Calculated properties

PET-OMat-S (machine-learned potential) gives Hf3Zr3NiSb2 in P-62m a lowest optical phonon at the zone centre (negative if imaginary) of 83.90 cm⁻¹.
PET-OMat-S (machine-learned potential) predicts that TiMoNiAl5 in P2 (remark: without LO-TO splitting) has a top optical phonon of 394 cm⁻¹.
DFT-PBEsol predicts that In4Sb in P-3m1 (same cell size and shape as In4Bi) has a density of states within about 0.2 eV of the Fermi level of 0.436 states/eV per atom.
DFT (r2SCAN) gives CaCrRh2 in P4/mmm (at 6 gigapascals) a calculated band gap of 0.00 eV.
r2SCAN+SOC predicts that Ba2MnB2O6 in C2/m (collinear AFM, moments changing sign from one (110) plane to the next) has a net moment of 0.00 μB per atom.
MS1 predicts that orthorhombic SrCuO2 has a density of states within about 0.2 eV of the Fermi level of 0.166 states/eV per atom.
DFT (r2SCAN) predicts that ScNb2O6 in P21 (-1% uniaxial strain along [100]) has a volume of 11.9 Å³ per atom.
DFT-PBEsol predicts that Pb2CdSnS4 in Imm2 has a volume of 23.8 Å³ per atom.